{"compound": "α-cristobalite SiO2(101) with an F coverage of 4.9 nm⁻²", "system": "etch step (*O)SiF3 + *Si-F → *O-*Si + SiF4(g) (SiF4 leaving, with a neighbour's F; once the site has reacted with 2 HF), 1.63 nm² cell", "method": "RPBE//r2SCAN+rVV10", "remark": "r2SCAN+rVV10 missed its lab check on barriers; a lower path may exist", "E_a [eV]": 3.19, "reverse barrier height referenced to the adsorbed products [eV]": 0.71}
{"compound": "H/Si(100)-(2×1) at one H per dimer atom", "system": "reaction Mo(cht)(CO)3 → Mo(cht)(CO)2* + CO (Mo(cht)(CO)3 = tricarbonyl(cycloheptatriene)molybdenum), 1.18 nm² cell", "method": "HSE06-D3(BJ)//r2SCAN+rVV10", "remark": "r2SCAN+rVV10 missed its lab check on barriers", "activation barrier from the adsorbed state [eV]": 1.61, "energy of the transition state with respect to the separated reactants [eV]": 0.93}
{"compound": "Si0.5Ge0.5(100), with OH on each dimer's Si and H on its Ge, on alternate sides of the row", "system": "etch step (*Ge)(*GeH)(*Si)Si(OH) + HF(g) → (*Ge)(*Si)SiF(OH) + *GeH2 (HF breaking the Si-Ge dimer bond), at the Si that starts bonded to O at 1.66, Si at 2.36, Ge at 2.40 and Ge at 2.46 Å, whose 2.46 Å bond breaks, 1.22 nm² cell", "method": "RPBE//r2SCAN+rVV10", "remark": "r2SCAN+rVV10 missed its lab check on barriers; one random arrangement of the alloy", "activation energy from the adsorbed state [eV]": 1.62, "energy of the transition state with respect to the infinitely separated reactants [eV]": 1.27, "reverse activation energy [eV]": 2.15}